Computed values

Formula & System & Method & Remark & Result \\
\hline
Ru-site Co at the commensurate RuAl(110)/TiN(111) heterointerface, Ti-terminated on the TiN side & 1.64 nm² of interface per solute atom, surface cell ratio 13:21, relative rotation 11.3°, residual TiN strain 1.7% / -1.2% & DFT-PBEsol & not checked against measurements; an idealized interface, with no sites tried inside the TiN & segregation energy from a substitutional site in bulk RuAl (negative if bound) (most stable site) -0.09 eV \\
Co substituting for Al at the Σ9 (221)[1$\bar{1}$0] symmetric tilt grain boundary in CsCl-type RuAl & one solute per 0.80 nm² of GB, occupying the most loosely packed Al site & DFT-r2SCAN & not checked against measurements & segregation energy from a substitutional site in bulk RuAl (negative if bound) 0.16 eV \\
silicon substituted for ruthenium at the coincidence-site-lattice (CSL) interface of RuAl(110) and Ti(0001) & substituting on the most compressed Ru site, solute coverage 1 atom/1.26 nm², coincidence of 10:18 surface cells, twist angle 5.3°, in-plane strain in Ti of -2.2% and -4.2% & DFT-r2SCAN & not checked against measurements; an idealized interface, with no sites tried inside the Ti & segregation energy from a substitutional site in bulk RuAl (negative if bound) 0.18 eV \\